Calculated properties

[HSE06 (partly with r2SCAN force constants) + T-matrix and Boltzmann transport] ZnInGaO₄ (R3m), Ti(Ga), ordered model, q = +1, n_def = 1×10²⁰ cm⁻³, without phonon-carrier scattering (remark: the same calculation in r2SCAN missed its lab check on dopants that give free carriers; the defect's scattering is probably a little low; the real, disordered material conducts heat much less well): lattice thermal conductivity at 300 K (along c) = 17.4 W/(m K)